Simulation summary

* monoclinic ZrO2 (space group P2_1/c), Mg substituting for Zr (MgZr), spin magnetic moments of 2 and 1 μB in charge states +2 and +1, respectively: HISS (remark: the same atoms are lower as another defect; the host also self-traps holes; such values missed their lab check) optical ionization energy (vertical) for hole detrapping from charge +2 2.22 eV
* H-covered Ge(001)-2×1, reaction AsH3(g) + H* → AsH2* + H2(g) (exchange with a surface group; the two bonds swap partners) at a surface Ge atom, 2.56 nm² cell: r²SCAN+rVV10 d(As–Ge) at the TS (bond formed) 3.04 Å, TS distance between the two H atoms that become bonded 0.89 Å, transition-state interatomic distance of the As–H bond broken in the reaction 1.90 Å, transition-state interatomic distance of the Ge–H bond broken in the reaction 1.94 Å, lower bound on the imaginary vibrational wavenumber of the transition state 695 cm-1
* hydroxylated (101) face of α-cristobalite SiO2 with 4.9 OH nm⁻² present as single silanols, band of the Si-O stretch of OH bonded to Hf and Si (one mode per cell) at the reacting site before the step O-HfBr3* + H2O → O-HfBr2(OH)* + HBr (earlier: HfBr4 binds at O-H and loses Br as HBr), lateral cell size 1.6 nm²: DFT (PBEsol) (remark: not checked against measurements; less sure, as it couples to atoms that were held; rough, from few k-points) in-plane infrared intensity I_x + I_y per cell 440 km/mol
* a-HfO2 terminated by OH at an areal density of 6.7 nm⁻², band of the antisymmetric C-H stretch of CH3 bonded to Si (6 modes per cell) at the reacting site after the step O-H* + SiMe3(NMe2) → O-SiMe3* + HNMe2, lateral cell size 1.2 nm²: DFT (PBEsol) (remark: one small patch, and a learned potential made the glass; the product may have lower forms) mean bond length ⟨r⟩ of the stretching bonds 1.105 Å
* hydroxylated h-La2O3(0001) (10.0 OH nm⁻²), band of the bend of OH bonded to three La (the higher in wavenumber of 2 such; one mode per cell) at the reacting site before the step O-H* + SiMe3(NMe2) → O-SiMe3* + HNMe2, lateral cell size 1.2 nm²: DFT (PBEsol) (remark: not checked against measurements; one of several forms of this termination; rough, from few k-points) in-plane infrared intensity I_x + I_y per cell 33 km/mol
* atomic H adsorbed on Ru(10-15) precovered with 1.2 cymene per nm², 1.69 nm² cell, cymene: p-cymene: r²SCAN+rVV10//rev-vdW-DF2 (remark: the same calculation in rev-vdW-DF2 missed its lab check on clean surfaces; the clean surface's cell may differ in width) shift in adsorption energy vs. the clean surface (positive if weaker) -0.33 eV
* decomposition of surface-bound RhCl(PF3)2 to surface-bound Rh(PF3)2 and Cl on Rh(111) with 5.1 coadsorbed O atoms per nm², simulation cell of 1.57 nm² in the surface plane: harmonic transition-state theory on rev-vdW-DF2 (remark: this method missed its lab check on clean surfaces' barriers; the barrier may be too high, as the path starts above the reactants' lowest state; may be too fast, as any rise to the separated fragments isn't counted) 200 °C forward rate constant, log10(k/s⁻¹) 8.4, 300 °C forward rate constant, log10(k/s⁻¹) 9.2, 400 °C forward rate constant, log10(k/s⁻¹) 9.8, log10 of the probability of reaction per impinging gas molecule at 300 °C, provided the layer does not block it 0.0
* the aqueous oxidation of the Si-Si bond of SiH(OH)-Si on an edge of a ten-atom cage cut from silicon and capped with H, as on a (100) face (a cluster model of silicon) by H2O2 with NH3, 3 further explicit waters, etchant at 1 mol/L, its parts already together, multistep oxidation: ωB97M-V/SMD//B3LYP-D4 (remark: this method missed its lab check; the change with temperature is unreliable) effective activation Gibbs energy at 80 °C (maximum rise above the lowest preceding minimum, reactants included) 59.9 kJ/mol, log10 of the reaction rate per bond in 1/s from the Eyring equation at 80 °C with the preassociated etchant complex at 1 M 4.0